Computed values

With DFT (r2SCAN), we obtain for the Al-H pair (Al on Cu's site and interstitial H) in Cu [Fm-3m] (108-site supercell, 3.14 Å apart, sharing 3 host neighbours, H beside 6 Cu) (remark: not checked against measurements) an E$_{b}$ (positive if bound) of -0.012 eV.